Computed values

At the MACE-MPA-0 (machine-learned potential) level, LiZnPO₄ [I4̄] (+0.5% uniaxial strain along [100]) shows an energy difference ΔE with respect to the unstrained lattice of 0.059 meV atom⁻¹ and a longitudinal stress in uniaxial tension (+) or compression (−) of 0.307 GPa.
At the LDA level, InGaSTe [Pm] (+2% biaxial strain in the (001) plane) shows an energy difference ΔE with respect to the unstrained lattice of 3.047 meV atom⁻¹ and an average in-plane stress (tensile positive) of 0.927 GPa.
According to HSE06, CaPd₂Sn [R3̄m] (+4.5% uniaxial strain along [1-100]) (remark: doubtful) has an energy difference ΔE with respect to the unstrained lattice of 13.00 meV atom⁻¹.
At the HSE06 level, CuAlTe₂ [R3m] (+3% uniaxial strain along [1-100]) shows an energy difference ΔE with respect to the unstrained lattice of 5.143 meV atom⁻¹ and a longitudinal stress in uniaxial tension (+) or compression (−) of 1.974 GPa.
According to PET-MAD-S 1.6 (machine-learned potential), ScInAl₂N₄ [P4̄m2] (+2.4% biaxial strain in the (100) plane, other dimensions held) has an energy difference ΔE with respect to the unstrained lattice of 18.05 meV atom⁻¹ and an average in-plane stress (tensile positive) of 9.117 GPa.
According to MACE-MPA-0 (machine-learned potential), InAl₃N₃As [R3m] (+1.5% biaxial strain in the (0001) plane) has an energy difference ΔE with respect to the unstrained lattice of 4.334 meV atom⁻¹ and an average in-plane stress (tensile positive) of 3.161 GPa.
According to PET-MAD-S 1.6 (machine-learned potential), TlSe-type InGaTe₂ (+1% biaxial strain in the (110) plane) has an energy difference ΔE with respect to the unstrained lattice of 0.890 meV atom⁻¹ and an average in-plane stress (tensile positive) of 0.450 GPa.
According to PBEsol, In₃Ga₂As₄Sb [R3m] (-1% biaxial strain in the (0001) plane) has an energy difference ΔE with respect to the unstrained lattice of 1.974 meV atom⁻¹ and an average in-plane stress (tensile positive) of -1.180 GPa.